Computed values

formula & case & method & remark & (+3/+2) charge-transition level measured from the valence-band top of bixbyite In2O3 [eV] & (+2/-1) charge-transition level measured from the valence-band top of bixbyite In2O3 [eV] \\
\hline
complex of one oxygen vacancy and one added nitrogen atom near the boundary between an amorphous Al2O3 film and bixbyite-phase In2O3(001) & 0.1 Å into the amorphous Al2O3 from interface 1 & TASK & one site in one model; includes a wider rearrangement of the stack; the same calculation in HSE06 missed its lab check & 0.75 & 1.44 \\